{"formula": "GeSb2Te4", "sg": "R3m, rhombohedral", "case": "Ti at the Ge position (Ti_Ge), site fraction 1/7", "xc": "rVV10", "remark": "doubtful: the moment doesn't fit the electron count, so bands are partly filled on this k-mesh", "total magnetic moment per cell [μ_B]": 1.536, "max. atomic spin moment m_s [μ_B]": 0.943}
{"formula": "lithium cerium antimonide Li3CeSb2", "sg": "P-3m1, trigonal", "case": "Hg at the Li position (Hg_Li) (7-fold site), site fraction 1/27", "xc": "r2SCAN+SOC", "remark": "doubtful: the moment doesn't fit the electron count, so bands are partly filled on this k-mesh", "total magnetic moment per cell [μ_B]": 9.184, "max. atomic spin moment m_s [μ_B]": 1.005, "magnitude of the largest atomic orbital magnetic moment [μ_B]": 0.208}
{"formula": "thortveitite-type In2Ge2O7", "sg": "C2/m, monoclinic", "case": "Ru at the In position (Ru_In), site fraction 1/6", "xc": "r2SCAN", "total magnetic moment per cell [μ_B]": 1, "max. atomic spin moment m_s [μ_B]": 0.722}
{"formula": "Na3CrH6", "sg": "R-3", "case": "Zn substituting for Cr, 1 in 7", "xc": "PBEsol", "total magnetic moment per cell [μ_B]": 19, "max. atomic spin moment m_s [μ_B]": 2.189}
{"formula": "strontium chromium oxide SrCrO4", "sg": "I4_1/a, tetragonal", "case": "vanadium at the Cr position, site fraction 1/4", "xc": "r2SCAN+rVV10", "total magnetic moment per cell [μ_B]": 1, "max. atomic spin moment m_s [μ_B]": 0.212}
{"formula": "zinc chromium aluminum selenide Zn2Cr3AlSe8", "sg": "R-3m, rhombohedral", "case": "neutral Se monovacancy (V_Se) (next to 1 Al, 2 Cr and 1 Zn), supercell of 28 atoms", "xc": "PBEsol", "remark": "doubtful: the moment doesn't fit the electron count, so bands are partly filled on this k-mesh", "total magnetic moment per cell [μ_B]": 19.46, "max. atomic spin moment m_s [μ_B]": 3.180}
{"formula": "BiTaO4", "sg": "P-1", "case": "Re substituting for Ta (site 1 of 2), 1 in 4", "xc": "r2SCAN+rVV10", "total magnetic moment per cell [μ_B]": 2, "max. atomic spin moment m_s [μ_B]": 0.987}
{"formula": "sodium copper manganese selenide NaCuMnSe2", "sg": "Cm, monoclinic", "case": "Pb at the Cu position (Pb_Cu), site fraction 1/6", "xc": "PBEsol", "remark": "doubtful: it relaxed to a cell whose proportions differ from the given one's by over 8%", "total magnetic moment per cell [μ_B]": 1, "max. atomic spin moment m_s [μ_B]": 3.999}